DFT results

HSE06 run on B-Nb2O5 in C2/c, niobium-site gadolinium (Gd_Nb), substituted fraction x = 1/8 finished: calculated E_gap (HOMO-LUMO) = 0.404 eV, M_tot per cell = 5 μ_B, maximum local spin moment = 6.798 μ_B
mBEEF run on ordered W0.5Mo0.5SSe in Pmn21, tungsten-site scandium (Sc_W), substituted fraction x = 1/4 (remark: doubtful: the moment doesn't fit the electron count, so bands are partly filled on this k-mesh) finished: calculated E_gap (HOMO-LUMO) = 0.000 eV
HSE06 run on Bi2O2Te in I4/mmm, tellurium-site arsenic (As_Te), substituted fraction x = 1/5 finished: calculated E_gap (HOMO-LUMO) = 0.000 eV
PBEsol run on CdHg2Te3 in Pmm2, tellurium-site selenium (Se_Te) (site 2 of 4), substituted fraction x = 1/12 finished: calculated E_gap (HOMO-LUMO) = 0.000 eV
PBEsol run on ordered Cd0.125Hg0.875S0.5Se0.5 in Pm, mercury-site silver (Ag_Hg) (site 4 of 7), substituted fraction x = 1/14 finished: calculated E_gap (HOMO-LUMO) = 0.000 eV
HSE06 run on Ga3Al3N5P in Pm, neutral N vacancy (site 4 of 5), 24-atom cell finished: calculated E_gap (HOMO-LUMO) = 0.000 eV
PBEsol run on Ca3VN3 in Cmcm, vanadium-site cadmium (Cd_V), substituted fraction x = 1/4 finished: calculated E_gap (HOMO-LUMO) = 0.132 eV
HISS run on BaMnPtO6 in P312, neutral Ba vacancy, 54-atom cell (remark: doubtful: the run may have ended in a false, metastable or unconverged electronic or spin state) finished: calculated E_gap (HOMO-LUMO) = 0.000 eV